Calculated properties

Sn9Ge3Si8 (space group C2), uniaxial [001] strain of +2%, laterally clamped by r2SCAN -> strain energy 3.279 meV/atom, uniaxial stress (tension positive) 2.018 GPa
rocksalt TlCl, under biaxial strain of +1% in the (110) plane by PBEsol -> strain energy 0.533 meV/atom, average in-plane normal stress (+ tensile, − compressive) 0.306 GPa
Sr2FeTaO6 (space group P4/mmm), +2% biaxial strain in the (001) plane by PET-OMat-S (machine-learned potential) -> strain energy 10.56 meV/atom, average in-plane normal stress (+ tensile, − compressive) 6.269 GPa
AlSnMg6 (space group P4/mmm), +1.5% equibiaxial strain in (100), other strain components zero by SevenNet-0 (machine-learned potential) -> strain energy 2.684 meV/atom, average in-plane normal stress (+ tensile, − compressive) 1.258 GPa
Ti2LaNaO6 (space group P4/mmm), under biaxial strain of -2% in the (100) plane by PET-OMAD-S (machine-learned potential) -> strain energy 11.48 meV/atom, average in-plane normal stress (+ tensile, − compressive) -8.269 GPa
Al3Y2Si2 (space group C2/m), under biaxial strain of -1.2% in the (100) plane by MACE-MPA-0 (machine-learned potential) -> strain energy 3.155 meV/atom, average in-plane normal stress (+ tensile, − compressive) -2.263 GPa
AlIn3P2Sb2 (space group P3m1), under biaxial strain of +1% in the (10-10) plane by PET-OMAD-S (machine-learned potential) -> strain energy 1.507 meV/atom, average in-plane normal stress (+ tensile, − compressive) 0.871 GPa
Mo3Sb (space group Pm-3n), under biaxial strain of +3% in the (001) plane by PET-MAD-S 1.6 (machine-learned potential) -> strain energy 39.54 meV/atom, average in-plane normal stress (+ tensile, − compressive) 12.51 GPa
NbBiO4 (space group P-1), +1% equibiaxial strain in (010), other strain components zero by r2SCAN -> strain energy 1.462 meV/atom, average in-plane normal stress (+ tensile, − compressive) 2.126 GPa
Sn2S3Se (space group P-1), under biaxial strain of -3.6% in the (001) plane by rev-vdW-DF2 -> strain energy 16.30 meV/atom, average in-plane normal stress (+ tensile, − compressive) -3.155 GPa
C14H18Br2At2N2 (space group P-1), uniaxially strained by +1.5% along [100] by PBEsol -> strain energy -0.026 meV/atom, uniaxial stress (tension positive) 0.067 GPa
Rh3Pu (space group Pm-3m), +3% equibiaxial strain in (110), other strain components zero by PET-OMat-S (machine-learned potential) -> strain energy 34.19 meV/atom, average in-plane normal stress (+ tensile, − compressive) 10.87 GPa